According to r2SCAN+U, Fe2TiO5 (ferric titanate) in C2, no. 5 has a formation enthalpy of -2.24 eV atom⁻¹. Measurements on Fe2TiO5 (pseudobrookite, Cmcm) find a formation enthalpy of -1753.5 kJ/mol (298 K).

At the r2SCAN+rVV10 level, Sn2Se3 (tin sesquiselenide) in R-3m, no. 166 shows a formation enthalpy of -0.43 eV atom⁻¹.